At the r²SCAN with half a core hole level, an O atom (neighbours Zn at 1.93 Å (which has 4 O), Zn at 2.04 Å (5 O), In at 2.12 Å (5 O)) in amorphous-phase InGaZnO4 (defect-free quenched configuration #3, spectral broadening 1 eV, measured ZnO peak used as the energy calibration standard) (remark: such values missed their lab check; a learned potential made the glass) shows a rising-edge energy at 0.25 Mb in the O K-edge absorption spectrum of 530.73 eV, an O K-edge XAS centroid (528–548 eV) of 538.40 eV, an energy position of peak 1 of 3 in the O K-edge X-ray absorption near-edge structure of 533.9 eV, an O K-edge NEXAFS peak energy (2nd peak out of 3) of 535.8 eV and an oxygen K-edge NEXAFS peak position (3rd peak out of 3) of 538.7 eV.